Calculated properties

compound & space group & theory & result \\
\hline
Rh$_3$HfMg$_2$ & P4/mmm & r2SCAN & DOS at the Fermi level (SOC included) 0.30 per eV per atom; atomization energy per atom with SOC 4.97 eV atom⁻¹ \\
NbHf & P4/nmm & r2SCAN & lightness in the CIE L*a*b* color space 78; color coordinate a* 5; CIELAB b* 6; CIELAB chroma C* 8 \\
Bi$_2$Sn$_3$AgCa$_3$ & P-62m & r2SCAN+rVV10 & average volume per atom 28.1 A^3/atom \\
Cs4IrO4 & I4/m & r2SCAN+rVV10 & average volume per atom 23.8 A^3/atom \\